Task: estimate the LDA result for Ge1 S2 Sc2 Te2 [Pmm2, #25].
Answer: density of states N(E) averaged over approximately E<sub>F</sub> ± 0.4 eV 0.124 states/eV per atom

Task: estimate the rev-vdW-DF2 result for ordered TaTe<sub>0.25</sub>S<sub>1.75</sub> [R3m, #160].
Answer: density of states N(E) averaged over approximately E<sub>F</sub> ± 0.4 eV 0.650 states/eV per atom

Task: estimate the r²SCAN result for Ag3 Cd6 Sr1 Zn1 [Amm2, #38] (at 2 gigapascals).
Answer: density of states N(E) averaged over approximately E<sub>F</sub> ± 0.4 eV 0.377 states/eV per atom

Q: What does r²SCAN give for B2 Fe2 Mg1 [I4/mmm, #139]?
A: The density of states N(E) averaged over approximately E<sub>F</sub> ± 0.4 eV is 0.376 states/eV per atom, the largest single-site spin moment (m<sub>max</sub>) is 1.827 Bohr magnetons and the μ<sub>orb</sub> of the most magnetic element is 0.036 Bohr magnetons.

Q: What does r²SCAN give for Cu5 Ni5 Pt1 W1 [Cm, #8] (at 5 gigapascals)?
A: The density of states N(E) averaged over approximately E<sub>F</sub> ± 0.4 eV is 0.563 states/eV per atom.

Task: estimate the PBEsol result for HfNb6C2N5 [Imm2] (at 12 GPa).
Answer: density of states N(E) averaged over approximately E<sub>F</sub> ± 0.4 eV 0.400 states/eV per atom

Q: What does r2SCAN-L give for Co8 Fe4 Ge1 Si3 [Pm-3m, #221]?
A: The density of states N(E) averaged over approximately E<sub>F</sub> ± 0.4 eV is 0.808 states/eV per atom, the DOS spin polarization near E<sub>F</sub> is -56.71 % and the largest single-site spin moment (m<sub>max</sub>) is 2.953 Bohr magnetons.

Q: What does r²SCAN give for ordered Ti<sub>0.75</sub>Hf<sub>0.25</sub>Mn [Fmmm, #69] (remark: doubtful: the average over energy may be far from the value at the Fermi level itself, and can even change the other way)?
A: The density of states N(E) averaged over approximately E<sub>F</sub> ± 0.4 eV is 0.903 states/eV per atom.